Compound; Space group; System; Method; Remark; Result
monoclinic ScS₂; C2/m; -; Boltzmann equation in r2SCAN; -; "off-diagonal fraction κOD/κL at room temperature (BTE, r2SCAN) 2.19 %; ratio of the largest to the smallest principal lattice thermal conductivity at room temperature calculated with r2SCAN 2.64; minimum over directions of the r2SCAN lattice thermal conductivity (LTC) at room temperature 3.80 W m⁻¹ K⁻¹; mean fractional phonon linewidth ⟨Γ/ω⟩ at room temperature from r²SCAN 1.6 %; Tr(κL)/3 at room temperature from DFT (r2SCAN) and the Boltzmann transport equation 7.77 W m⁻¹ K⁻¹"
orthorhombic Zr₃AuS; Cmcm; -; r2SCAN+rVV10; "without scattering by electrons; metallic, and in good metals electrons carry most of the heat; the lattice part leaves out scattering by electrons, so may be too high"; "lattice thermal conductivity along the a axis at room temperature from the Boltzmann transport equation with r2SCAN 3.13 W m⁻¹ K⁻¹; b-axis lattice thermal conductivity at room temperature from the Boltzmann transport equation with r2SCAN 1.99 W m⁻¹ K⁻¹; κph ∥ c (300 K, BTE, r2SCAN) 3.79 W m⁻¹ K⁻¹; isotope-pure κph at room temperature, averaged over directions (BTE, r2SCAN) 3.12 W m⁻¹ K⁻¹; max. principal κL (300 K, BTE, r2SCAN) 3.79 W m⁻¹ K⁻¹"
rock-salt terbium monotelluride; -; wavelength: 532, thickness: 10; PBEsol, for the best-conducting or the mean polarisation; above a zero of ε1 at 2.09 eV that is too damped to count; lowest plasmon energy for the electric field along the most conductive direction or averaged over directions 13.53 eV
tetragonal Ba₃Sn₂; P4₃2₁2; -; r²SCAN; -; "max. principal κL (300 K, BTE, r2SCAN) 0.72 W m⁻¹ K⁻¹; r2SCAN lattice thermal conductivity for 50 nm grains normalized to the bulk value at room temperature 72.7 %"
tetragonal zinc silicon diphosphide (ZnSiP₂); P4̄m2; -; r²SCAN; -; "modulus of rigidity (G) 59 GPa; E 146 GPa"
hexagonal LaRh₆Ge₄; P6̄m2; (202̄1) face; r²SCAN; -; γ_surf 1.61 J/m2
CsErSiS4; P212121; -; HSEsol; -; formation enthalpy -1.62 eV/atom
monoclinic Ca₄SiN₄; P2₁/c; -; Kwant, on bands from HSE06 with spin-orbit coupling; or more; zero-bias specific tunnel resistance 5 log₁₀ of Ω cm²
monoclinic strontium pyroniobate (Sr₂Nb₂O₇); C2/m; -; r²SCAN; -; magnetic moment per atom 0.00 Bohr magnetons per atom
monoclinic BiSc₆Se₅; C2/m; -; r²SCAN; -; "modulus of rigidity (G) 44 GPa; E 112 GPa"
tetragonal RbKTe; P4/nmm; -; r2SCAN+rVV10; -; "lattice thermal conductivity along the a axis at room temperature from the Boltzmann transport equation with r2SCAN 0.92 W m⁻¹ K⁻¹; b-axis lattice thermal conductivity at room temperature from the Boltzmann transport equation with r2SCAN 0.92 W m⁻¹ K⁻¹; κph ∥ c (300 K, BTE, r2SCAN) 0.73 W m⁻¹ K⁻¹; thermal-conductivity-weighted median phonon mean free path at room temperature from r2SCAN BTE calculations 7.2 nm; isotope-pure κph at room temperature, averaged over directions (BTE, r2SCAN) 0.86 W m⁻¹ K⁻¹; proportion of heat-carrying phonon scattering due to four-phonon interactions in an r2SCAN BTE calculation at room temperature 24.0 %"
monoclinic Sc₃AsTe₂; C2/m; -; r2SCAN+rVV10; -; cell volume per atom 23.6 Å³/atom